DFT results

UZnGe2 (P4/mmm) | r2SCAN | G: 62 GPa | elastic modulus: 152 GPa
(211) B2 CuZn surface | r2SCAN | work function: 4.5 eV
Zr4Ga3Ge (Imm2) | r2SCAN | G: 82 GPa | elastic modulus: 201 GPa
ordered Cu2Hg0.6Zn0.4SnS4 (C2), C_i | the study of a defect (r²SCAN, against HSE06's band edges) | formation energy of the defect with the Fermi level at mid-gap, under growth conditions that favour it: 3.62 eV | energy to form the interstitial from its elemental reservoir at a mid-gap Fermi level: 3.62 eV
Sc2Fe2C3 (C2/m) | r2SCAN | crystal density: 4.92 g/cc | energy above the lowest-energy combination of other phases: 85 meV/atom | cohesive energy Ec: 6.04 eV per atom | density of states at the Fermi energy: 0.24 per eV per atom
antiperovskite Co3SnC | r2SCAN | ΔEf: 0.1 eV per atom
CaGd2Te4 (P2/m) | r²SCAN+rVV10 | G: 24 GPa | elastic modulus: 58 GPa
Sc3CuO (Pm-3m) | r²SCAN+rVV10 | magnetic moment per atom: 0.0 Bohr magnetons per atom
(001) ThCr2Si2-type SrCo2P2 surface | r2SCAN | r2SCAN-calculated energy of nondissociative adsorption of NH3: -0.67 eV
CdIn4P4Se (R3m) | the study of doping limits (r²SCAN, against HSE06's band edges) | upper limit of the Fermi level under n-type doping, measured down from the CBM: -0.201 eV | VBM-referenced Fermi energy at the hole-doping limit: 0.48 eV
(110) Zr2TiSnO8 surface (P2) | r2SCAN | surface energy: 1.4 J/m2
Zr9VO20 (P1) | r²SCAN+U | crystal density: 5.69 g/cc | energy above the lowest-energy combination of other phases: 49 meV/atom
Mg6Zn7 (R-3m) | r2SCAN | G: 32 GPa | elastic modulus: 83 GPa
Ca3GeN3 (R-3) | r²SCAN+rVV10 | ΔEf: -1.0 eV per atom
ilmenite NaBiO3 (R-3) | r²SCAN+rVV10 | G: 33 GPa | elastic modulus: 87 GPa
La27Pt17Ge (P1), (011) surface | r2SCAN | surface energy: 0.8 J/m2
CdGa4P4S (R3m) | HSE06+D3 | magnetic moment per atom: 0.0 Bohr magnetons per atom
Ta2MoC3 (Immm) | r2SCAN | ΔEf: -0.4 eV per atom
Tc7Fe3 (P21) | r2SCAN | crystal density: 10.48 g/cc | energy above the lowest-energy combination of other phases: 86 meV/atom | cohesive energy Ec: 5.69 eV per atom | density of states at the Fermi energy: 0.91 per eV per atom
(110) Fe9Co7 surface (Pm-3m) | RPBE | DFT (RPBE) adsorption energy for H*: -0.48 eV
ordered Ag2Te0.5S2.5 (P1) | r²SCAN+rVV10 | ΔEf: 0.0 eV per atom
(10-14) Ca7MnZr8(BO3)16 surface (R-3) | r2SCAN | surface energy: 0.9 J/m2
HfSnS3 (Pnma) | the study of doping limits (r²SCAN, against HSE06's band edges) | upper limit of the Fermi level under n-type doping, measured down from the CBM: 0.07 eV
NaBiTe2 (R-3m), neutral v_Te, Te-rich | r²SCAN+rVV10 | formation energy E_f: 2.2 eV